HSE predicts that an As dangling bond (backed by two Ga and one Al) with S in place of the As near the interface of Al2O3 on As-terminated GaAs(001) (depth 1.0 Å in GaAs from interface 2, between its lower As-terminated (001) face and Al2O3) (remark: one site in one model; shallow levels aren't counted; the carrier is trapped on other atoms nearby) has a charge state with minimum formation energy at the GaAs VBM of 2 e and a stable charge state for the Fermi level at the GaAs conduction band minimum of 0.00 e.

TASK predicts that an H interstitial near where pseudomorphic Al0.25Ga0.75As meets the (001) face of GaAs (interface 2, 7.0 Å into the GaAs, charge-dependent bonding: 1 As + 1 Ga (q = +1), 1 Ga (q = -1)) (remark: one site in one model; shallow levels aren't counted; its depth differs with its charge) has a charge state with minimum formation energy at the GaAs VBM of 1 e and a stable charge state for the Fermi level at the GaAs conduction band minimum of -1 e.

TASK predicts that an As vacancy near the heterointerface of In0.5Ga0.5P grown pseudomorphically on GaAs(001) (2.1 Å into the GaAs from interface 1, site bonded to 4 Ga) (remark: one site in one model; shallow levels aren't counted; the defect moves or rebonds away from this site) has a charge state with minimum formation energy at the GaAs VBM of 1 e and a stable charge state for the Fermi level at the GaAs conduction band minimum of -3 e.